| Crystal | Space group | Case | Functional | Remark | Result |
|---|---|---|---|---|---|
| Ca₃RhZn₃ | P1̄, no. 2 | substitutional zirconium impurity at the calcium site (8-fold site), 1 in 12 | DFT (PBEsol) | - | substitution energy 0.1 eV |
| BaSrZr₂As₄O₁₆ | C2/m, no. 12 | - | DFT (r2SCAN) | - | enthalpy of formation -2.4 eV atom⁻¹ |
| Zr₂NiAl₈ | P4/mmm, no. 123 | neutral aluminum vacancy defect (site 2 of 3), 33-atom cell, from the pure elements | r2SCAN+SOC | - | formation enthalpy 1.3 eV |
| Ga8Se3S5 | P1 | neutral S vacancy (site 2 of 5), 32-atom cell, from the pure elements | PBEsol+D3 | doubtful: it includes the strain energy of another functional's geometry | formation enthalpy 3.4 eV |
| Zn₂Sn₂P₃Sb | C2, no. 5 | substitutional bismuth impurity at the antimony site, 1 in 4 | r2SCAN+D3(BJ)-ATM | doubtful: it includes the strain energy of another functional's geometry | substitution energy 0.5 eV |
| Sr₂CaIr | Pnma, no. 62 | - | DFT (r2SCAN) | - | mean density of states in a window of roughly ±0.4 eV centred on E_F 0.531 states/eV per atom |
| Zr₅Rh₄Cu | P4/mmm, no. 123 | (110) surface plane, 9.3 Å film | HISS | - | calculated bandgap energy 0.0 eV |
| Rh₃IrGe₄ | Pm, no. 6 | neutral interstitial carbon, 32-atom cell, from the pure elements | DFT (r2SCAN) | - | formation enthalpy 2.0 eV |
| Pd₃S₂ | R32, no. 155 | (101̄1) surface plane, 17.5 Å film | optB88-vdW | - | mean density of states in a window of roughly ±0.2 eV centred on E_F 0.406 states/eV per atom |
| W₂TiMoTe₈ | P6̄m2, no. 187 | neutral antisite titanium on the tungsten sublattice, 36-atom cell | rVV10 | - | mean density of states in a window of roughly ±0.4 eV centred on E_F 0.460 states/eV per atom |
| KMgSbCl6 | P312 | (11-20) surface, 6.7 Å film | DFT (r2SCAN) | - | EA 3.5 eV |
| Y2Ni2Sn | - | (100) film, about 7 Å thick (on the ordered crystal's own axes), with Cu for the outermost Ni | vdW-DF-C09 | - | mean density of states in a window of roughly ±0.2 eV centred on E_F 0.611 states/eV per atom |
| VMoIr6 | P-6m2 | neutral Mo-on-Ir antisite (site 2 of 2), 24-atom cell | r2SCAN+SOC | - | mean density of states in a window of roughly ±0.4 eV centred on E_F 0.557 states/eV per atom |
| Ba2SrPd4Bi3 | C222 | Cd substituting for Bi (5-fold site), 1 in 9 | DFT (r2SCAN) | - | substitution energy 0.7 eV |
| NiCu₂Zn₃ | P4/mmm, no. 123 | - | DFT (LDA) | - | enthalpy of formation -0.2 eV atom⁻¹ |
| Mn₅BeTe₆ | Cm, no. 8 | - | DFT (LDA) | not the ground state | highest spin magnetic moment among all atomic sites 4.250 Bohr magnetons |